Computed values

formula & space group & method & reflectivity for light of wavelength 450 nm [%] & reflectivity for light of wavelength 550 nm [%] & reflectivity for light of wavelength 633 nm [%] & reflectivity for light of wavelength 650 nm [%] \\
\hline
Zr2Cu3Al & #194 & r2SCAN & 56 & 56 & 60 & 60 \\